First-principles data

We ran MACE-MPA-0 (machine-learned potential) on the (001) MgBaO₂ surface (Pnma, #62) (film 12.0 angstroms in thickness) and found that its surface energy is 0.88 J/m2.

When ordered Cd₀.₇₅Hg₀.₂₅S₀.₇₅Se₀.₂₅ (Cm, #8) is calculated with Stillinger-Weber (force field) (remark: without LO-TO splitting), the top optical phonon is 368 cm-1.

We ran HSE06 on a film with its surfaces parallel to the (001) planes of Ni₃La₂Si₂ (about 12 Å thick, orientation given in the ordered crystal's axes, with palladium in place of the outermost nickel) and found that its density of states within about 0.2 eV of the Fermi level is 0.446 states/eV per atom.

We ran r2SCAN on the point defect V(Ru) (q = 0) in In₅RuLa (P4/mmm, #123) (28-atom supercell) and found that its mean outward shift of the defect site's first shell of neighbours is -0.014 Å and its largest shift of a host atom is 0.014 Å.

When PbY₇N₈ (Fmmm, #69) (dopants on nearby sites) is calculated with HSE06 (remark: doubtful), the calculated widest gap near the Fermi level is 0.441 eV.

When the point defect Fᵢ (q = 0) in Cd₄Mg₂S₃Se₃ (P2/m, #10) (24-atom supercell) is calculated with mBEEF, the net spin moment of the cell is 1.001 μB and the largest spin moment on one atom is 0.301 μB.

We ran PBEsol on the (101̄0) SnPd₅ surface (R32, #155) (film 4.2 angstroms in thickness) and found that its surface energy is 1.77 J/m2.

We ran r2SCAN on the (001) Ag₂S surface (P2₁2₁2₁, #19) (film 3.5 angstroms in thickness) and found that its surface energy is 0.44 J/m2.

When Cu substituting for Al in B20 PtAl (P213) (1 in 16) is calculated with BEEF-vdW, the density of states within about 0.4 eV of the Fermi level is 0.310 states/eV per atom.

When the (100) SrSeO₃ surface (Pnma, #62) (film 18.7 angstroms in thickness) is calculated with HSE06, the mean distance to the nearest neighbour is 1.877 Å, the distance between the film's outermost nuclei is 17.17 Å and the shortest distance between two atoms is 1.671 Å.

When the point defect Mo(Ga) in wurtzite GaN (site fraction 1/18) is calculated with r²SCAN+rVV10 (remark: doubtful: the moment doesn't fit the electron count, so bands are partly filled on this k-mesh), the net spin moment of the cell is 1.518 μB and the largest spin moment on one atom is 0.899 μB.

We ran rev-vdW-DF2 on Si substituting for In (site 2 of 2) in In2GaAl3P6 (Pm) (1 in 4) (remark: doubtful: it includes the strain energy of another functional's geometry) and found that its substitution energy is 0.90 eV.